Task: estimate the optB88-vdW//rev-vdW-DF2 result for the reaction Al(CH3CH(CH2)CH3)2* + Ni(tmeda)Cl2* → Al(CH3CH(CH2)CH3)2Cl* + Ni(tmeda)Cl* on Al-terminated Ni2Al3(10-11) (tmeda: tetramethylethylenediamine) (remark: this method puts whole depositions too far uphill).
Answer: reaction energy (each species adsorbed separately) -0.50 eV

Q: What does r2SCAN on r2SCAN+rVV10 geometries give for the reaction Ge-S + H2 → Ge-H + H-S of one molecule with one Ge-S bond in GeS₂ (amorphous) (one site chosen for a low-lying TS, d(Ge–S) = 2.25 Å, ∠Ge–S–Ge = 104°, 4 S on the attacked Ge, 2 Ge on the leaving S) (remark: the same calculation in r2SCAN+rVV10 missed its lab check on reaction energies; a learned potential made the glass; other bonds change too; includes a lasting rearrangement of the glass)?
A: The reaction energy (from the free gas and the empty glass, negative if favourable) is -0.04 eV.

Task: estimate the PBE0-D3(BJ) on r2SCAN+rVV10 geometries result for the reaction Al-N + H2 → Al-H + H-N of one molecule with one Al-N bond in Al₃O₃N (amorphous) (mean value for 3 representative bonds) (remark: the same calculation in r2SCAN+rVV10 missed its lab check on reaction energies; a learned potential made the glass; the search is unsure in glasses with a metal; at some sites the attacked bond doesn't fully break).
Answer: reaction energy (from the free gas and the empty glass, negative if favourable) 1.71 eV

Task: estimate the rev-vdW-DF2 result for the elementary step CH₂* → CH* + H* on the Al/Cu-terminated η2-CuAl(001) surface, with cell axes ordered b < c < a (remark: not checked against measurements).
Answer: reaction energy (each species adsorbed separately) 0.48 eV

Task: estimate the RPBE//r2SCAN+rVV10 result for the reaction O-H* + (O)2Ti(OiPr)2* → (O)3Ti(OiPr)* + iPrOH (later ligand exchange; following O-H* + Ti(OiPr)4 → O-Ti(OiPr)3* + iPrOH and then O-H* + O-Ti(OiPr)3* → (O)2Ti(OiPr)2* + iPrOH; the grafted Ti is bonded to two O and one OH of the surface) on hydroxylated α-Al₂O₃(0001), with 15.3 bridging OH per nm² (computational cell spanning 1.37 nm^2) (remark: not checked against measurements).
Answer: reaction energy (to the separated products) -0.17 eV, reaction energy (to the adsorbed products, before desorption) 0.24 eV and desorption energy of the gaseous product -0.41 eV

Q: What does optB88-vdW//rev-vdW-DF2 give for CH₂CH(a) → CH₂C(a) + H(a) on HfN(100)-Hf/N (remark: not checked against measurements)?
A: The reaction energy (each species adsorbed separately) is 0.59 eV.

Q: What does r2SCAN+rVV10 give for the etch step H(g) → H (on the site's neighbour Ge), with the surface's Ge-Ge parted (the first reaction of H• near the Si-Ge back bond of (*Ge)(*GeF)(*Si)SiF) on Si0.5Ge0.5(100)-(2×1), with one F on each dimer atom (near the site: one Ge that starts bonded to Si at 2.39, Ge at 2.44, Ge at 2.44 and Ge at 2.45 Å, 1.22 nm² cell) (remark: not checked against measurements; one random arrangement of the alloy)?
A: The reaction energy (from the separated reactants to the product) is -1.09 eV.

Q: What does r2SCAN on r2SCAN+rVV10 geometries give for the reaction Hf-O + CH3OH → Hf-OCH3 + H-O of one molecule with one Hf-O bond in HfSiO₄ (amorphous) (one site picked for a low-lying product, d(Hf–O) = 1.87 Å, ∠Hf–O–Hf = 149°, attacked Hf bound to 6 O, leaving O to 2 Hf) (remark: the same calculation in r2SCAN+rVV10 missed its lab check on reaction energies; a learned potential made the glass; other bonds change too; the search is unsure in glasses with a metal; the attacked bond doesn't fully break)?
A: The reaction energy (from the free gas and the empty glass, negative if favourable) is -1.02 eV.

Q: What does r2SCAN+rVV10 give for the reaction O-H* + O-TaCl4* → (O)2TaCl3* + HCl (later ligand exchange; following O-H* + TaCl5 → O-TaCl4* + HCl; the grafted Ta is bonded to one O and one OH of the surface) on a-InGaZnO₄ at a surface coverage of 6.9 OH/nm² (computational cell spanning 1.16 nm^2) (remark: not checked against measurements; one patch of a glass that a learned potential made)?
A: The reaction energy (to the separated products) is 0.95 eV, the reaction energy (to the adsorbed products, before desorption) is 0.72 eV and the desorption energy of the gaseous product is 0.23 eV.

Q: What does r2SCAN+rVV10//rev-vdW-DF2 give for the reaction CHCHCHC* → C₂H₂* + CHC* on Si/Ti-terminated C54-TiSi₂(131) (axes a < b < c) (remark: not checked against measurements)?
A: The reaction energy (each species adsorbed separately) is 0.51 eV.

Q: What does optB88-vdW//rev-vdW-DF2 give for Ti(CH₃)Cl₃(a) → Ti(CH₃)Cl₂(a) + Cl(a) on TiN(100)-N/Ti (remark: this method puts whole depositions too far uphill)?
A: The reaction energy (each species adsorbed separately) is 0.86 eV.

Q: What does HSE06-D3(BJ)//r2SCAN+rVV10 with a CCSD(T) cluster correction give for the etch step (*Si)2SiF2 + Cl(g) → (*Si)SiClF2 + *Si• (Cl• breaking the Si-Si back bond; once the site has reacted with 1 F2) on Si(100)-(2×1), with one F on each dimer atom (1.18 nm² cell) (remark: not checked against measurements; the path was followed in a higher electronic state; without the halogen atom's spin-orbit coupling)?
A: The reaction energy (from the separated reactants to the product) is -1.92 eV.

Q: What does RPBE//rev-vdW-DF2 give for the reaction cyclo[CCHCHCHCH]* → CHCHCHCHC* on Pt(111) (remark: not checked against measurements)?
A: The reaction energy (each species adsorbed separately) is -0.45 eV.

Q: What does r2SCAN+rVV10//rev-vdW-DF2 give for the reaction HiPr-amd* → iPr-amd* + H* on Ni/Si-terminated NiSi(010) (axes b < a < c) (HiPr-amd: N,N'-diisopropylacetamidine, iPr-amd: N,N'-diisopropylacetamidinate) (remark: not checked against measurements)?
A: The reaction energy (each species adsorbed separately) is -0.47 eV.

Task: estimate the rev-vdW-DF2//r2SCAN+rVV10 result for the ligand transfer F* + SiHCl(CH3)2 → Cl* + SiHF(CH3)2, which hands Cl to the added Zn atom (originally bonded to 5 F) on ZnF₂(110) with an extra ZnF₂ formula unit (in-plane supercell area: 1.65 nm2) (remark: not checked against measurements; the product has a lower form).
Answer: reaction energy (from the most strongly bound state found to the separated products) 1.05 eV

Q: What does r2SCAN+rVV10 give for the reaction O-H* + O-Ta(NtBu)(NMe2)2* → (O)2Ta(NtBu)(NMe2)* + HNMe2 (later ligand exchange; following O-H* + Ta(NtBu)(NMe2)3 → O-Ta(NtBu)(NMe2)2* + HNMe2; the grafted Ta is bonded to one O of the surface) on a-SiO₂ at a surface coverage of 4.1 OH/nm² (computational cell spanning 1.45 nm^2) (remark: not checked against measurements; one patch of a glass that a learned potential made)?
A: The reaction energy (to the separated products, at the best site found) is 0.29 eV.

Task: estimate the optB88-vdW//rev-vdW-DF2 result for the reaction ScCp2Cl* → ScCp2* + Cl* on Sc/Si-terminated ScSi(010) (axes c < a < b) (remark: this method puts whole depositions too far uphill).
Answer: reaction energy (each species adsorbed separately) -0.07 eV

Task: estimate the RPBE//rev-vdW-DF2 result for the reaction Al(CH3CH(CH2)CH3)2* + ZrBr4* → Al(CH3CH(CH2)CH3)2Br* + ZrBr3* on Al-terminated D023-ZrAl3(110) (remark: this method puts whole depositions too far uphill).
Answer: reaction energy (each species adsorbed separately) 0.46 eV

Task: estimate the RPBE//rev-vdW-DF2 result for the reaction CH3F* → CH3* + F* on Al-terminated NiAl(100) (remark: not checked against measurements).
Answer: reaction energy (each species adsorbed separately) -3.06 eV

Q: What does rev-vdW-DF2 give for the transfer of the acetylacetonate ligand from adsorbed Al(CH₃CH(CH₂)CH₃)2(acac) to the Al/Ru-terminated RuAl(110) surface to leave adsorbed Al(CH₃CH(CH₂)CH₃)2 (acac: acetylacetonate) (remark: this method puts whole depositions too far uphill)?
A: The reaction energy (each species adsorbed separately) is 0.26 eV.

Task: estimate the r2SCAN+rVV10//rev-vdW-DF2 result for SiClI(a) → SiCl(a) + I(a) on Ti₅Si₃(0001)-Si/Ti (remark: not checked against measurements; run without spin, with rev-vdW-DF2's change with spin added; the program warned about an electronic state).
Answer: reaction energy (each species adsorbed separately) -0.90 eV

Task: estimate the RPBE//rev-vdW-DF2 result for the reaction IrF6* + B* → IrF5* + BF* on Ir(100) (remark: this method puts whole depositions too far uphill).
Answer: reaction energy (each species adsorbed separately) -2.57 eV

Task: estimate the rev-vdW-DF2 on r2SCAN+rVV10 geometries result for the reaction Si-Si + H2 → Si-H + H-Si of one molecule with one Si-Si bond in Si₅₂N₅₆H₁₆ model of Si-rich a-SiN:H with 13% hydrogen content (attack at Si bearing 3 N and 1 Si, leaving Si bearing 3 N and 1 Si at 96°, 109° and 122° to the reacting bond, one 2.26 Å bond chosen for low transition-state energy) (remark: the same calculation in r2SCAN+rVV10 missed its lab check on reaction energies; the glass is a bond-switching model).
Answer: reaction energy (from the free gas and the empty glass, negative if favourable) -0.07 eV

Task: estimate the rev-vdW-DF2 result for the reaction SiHSi* → SiH* + Si* on Rh(100) (remark: not checked against measurements; an adsorbate has partly split).
Answer: reaction energy (each species adsorbed separately) -0.15 eV